DFT results

HSE06+D3 run on C5FeO5 (space group C2/c), +2.4% biaxial strain in the (100) plane finished: longest distance from C to its first shell of neighbours = 1.147 Å